Computed values

Calculations on an O atom (bonded to 2 In and 1 Zn at 1.91 to 2.17 Å) in amorphous InGaZnO4 generated with a cooling rate of 270 K/ps (quenched structure 8, no defects) with r2SCAN with semicore states (remark: such values missed their lab check; a learned potential made the glass) yield an oxygen-17 quadrupolar coupling C_Q of -3.54 MHz.